Computed values

When AuGdTe2 (P-42_1m) is calculated with r2SCAN+rVV10, the density is 8.80 g/cc, the energy relative to the most stable decomposition products is 59 meV atom⁻¹ and the crystal binding energy relative to isolated atoms is 4.27 eV/atom.